Computed values

anti-K2NiF4-type K4OBr2 (100), 5.1 Å film / PBEsol+D3 / ionization potential 2.3 eV
wurtzite InAs, selenium replacing indium (SeIn), 1 in 18 / vdW-DF2 (remark: doubtful: it includes the strain energy of another functional's geometry) / substitution energy 1.7 eV
tetragonal Mg9In2Al [P4/mmm, No. 123] / r²SCAN+SOC / density of states within about 0.4 eV of the Fermi level 0.382 states/eV per atom
Sc2Se [P63/mmc], S substituting for Se, 1 in 8 / DFT-LDA / density of states within about 0.4 eV of the Fermi level 1.274 states/eV per atom
CsYbI3 [Pnma] / DFT (PBEsol) / calculated band gap 1.0 eV
Pt2Au [I4/mmm], (110) surface, 9.9 Å film / vdW-DF-cx (remark: doubtful: it includes the strain energy of another functional's geometry) / surface energy 2.1 J/m²
tetragonal Zr2MoGe2 (100) [P4/mbm, No. 127], 6.8 Å film / HSE06 hybrid DFT / work function 3.9 eV
La2Pd6P, (0001) film, about 11 Å thick (on the ordered crystal's own axes), with Ni for the outermost Pd / HSE06 hybrid DFT / work function 3.8 eV
monoclinic La6P5S (010) [C2/m, No. 12], 6.3 Å film / DFT (PBEsol) / density of states within about 0.2 eV of the Fermi level 0.535 states/eV per atom
monoclinic Ge3SiC (010) [Cm, No. 8], 3.7 Å film / HSE06 hybrid DFT (remark: doubtful: it includes the strain energy of another functional's geometry) / surface energy 0.7 J/m²
tetragonal ZnSb2 [P43212, No. 96], aluminum replacing zinc (AlZn), 1 in 8 / HSE06 hybrid DFT (remark: doubtful: it includes the strain energy of another functional's geometry) / substitution energy 0.7 eV
CsCl-type ScAu / DFT-LDA / density of states within about 0.2 eV of the Fermi level 0.808 states/eV per atom / mean Fermi velocity 4.912 10⁵ m/s
MgCeNi4 [F-43m], Fe substituting for Ni, 1 in 32 / DFT (PBEsol) (remark: doubtful: the moment doesn't fit the electron count, so bands are partly filled on this k-mesh) / net spin moment of the cell 2.723 μB / largest spin moment on one atom 2.034 μB
tetragonal HfTiAg2 (110) [P4mm, No. 99], 9.4 Å film / r2SCAN meta-GGA / density of states within about 0.2 eV of the Fermi level 0.761 states/eV per atom
rhombohedral Ba2Pd6CuP [R-3m, No. 166] / DFT (PBEsol) / lowest optical phonon at the zone centre (negative if imaginary) 26.97 cm⁻¹
rhombohedral Na2PtI6 [R-3, No. 148], nanosheet, 1 layer / rev-vdW-DF2 / mean distance to the nearest neighbour 2.813 Å / height between the outermost atoms 3.222 Å / lattice constant a 7.573 Å
rhombohedral GeBi2Te4 [R-3m, No. 166], tantalum replacing germanium (TaGe), 1 in 4 / HSE06 hybrid DFT (remark: doubtful: it includes the strain energy of another functional's geometry) / substitution energy 1.0 eV
HfW3N2 [P4mm], neutral N vacancy (next to 4 Hf and 2 W), 24-atom cell / r2SCAN meta-GGA / mean outward shift of the defect site's first shell of neighbours -0.001 Å / largest shift of a host atom 0.027 Å
MoSSe, Sb substituting for Se in a sheet, 1 in 12 / DFT (PBEsol) / net spin moment of the cell 0.994 μB / largest spin moment on one atom 0.161 μB
orthorhombic NiBiTe [Pmn21, No. 31], cobalt replacing nickel (CoNi), 1 in 8 / r²SCAN+rVV10 / substitution energy 0.4 eV
tetragonal La2Fe2O3S2 [I4/mmm, No. 139] / PBEsol+DMFT / largest lasting moment of a d shell in the paramagnet 3.741 μB / largest instantaneous moment of a d shell 3.780 μB
orthorhombic Ti2V2Cr [Fmmm, No. 69] / DFT (PBEsol) / density of states within about 0.4 eV of the Fermi level 1.590 states/eV per atom
HfGa2 [Cmmm], (100) surface, 7.9 Å film / r2SCAN meta-GGA / surface energy 1.7 J/m²
orthorhombic Y3Cu3AlIn2 [Amm2, No. 38] / mBEEF / density of states within about 0.4 eV of the Fermi level 0.484 states/eV per atom